Y-Pt-Mg-Ga compound Y₂Pt₄MgGa (space group P-3m1)
functional: M06-SX
DOS near E_F (about ±0.2 eV): 0.324 states/eV per atom

Fe-In compound FeIn₂ (space group Fddd)
functional: PBEsol+SOC
remark: not the ground state
DOS near E_F (about ±0.2 eV): 0.889 states/eV per atom
largest single-site spin moment (m_max): 2.110 μB
magnitude of the largest atomic orbital magnetic moment: 0.132 μB

β-plutonium(III) oxide
functional: GGA-PBEsol
remark: doubtful
DOS near E_F (about ±0.2 eV): 1.914 states/eV per atom
spin polarization near E_F: 100 %

LiIrSn₂O₆ (lithium iridium tin oxide) (space group R3)
functional: GGA-PBEsol
DOS near E_F (about ±0.2 eV): 0.354 states/eV per atom
VRH shear modulus G: 62.44 GPa
modulus of elasticity (Hill average): 161.0 GPa
elastic stiffness constant C11: 228.4 GPa
elastic stiffness constant C12: 98.08 GPa
elastic stiffness constant C13: 91.62 GPa

Hf-Zr-Co-Bi compound Hf₃Zr₃CoBi₂ (space group P-62m)
functional: LDA
DOS near E_F (about ±0.2 eV): 0.793 states/eV per atom

PtTe (platinum telluride) (space group R-3m), +1.5% shear strain between [11-20] and [1-100]
functional: r²SCAN+D3(BJ)
DOS near E_F (about ±0.2 eV): 0.439 states/eV per atom
mean Fermi speed: 8.414 10⁵ m/s
E_strained − E_unstrained: 0.646 meV per atom
shear component of the stress tensor: 0.599 GPa

manganese aluminum (MnAl) (space group Pm-3m), +1% biaxial strain in the (110) plane
functional: rSCAN
DOS near E_F (about ±0.2 eV): 0.523 states/eV per atom
mean Fermi speed: 5.525 10⁵ m/s
spin polarization near E_F: -39.86 %
largest single-site spin moment (m_max): 3.219 μB
measured: unstrained MnAl (τ, P4/mmm): ordered moment = 1.94 μB (for Mn)

Zr-Mn-Pd compound ZrMnPd₆ (space group P4/mmm)
functional: HSE
DOS near E_F (about ±0.2 eV): 0.378 states/eV per atom
spin polarization near E_F: -6.45 %
largest single-site spin moment (m_max): 4.475 μB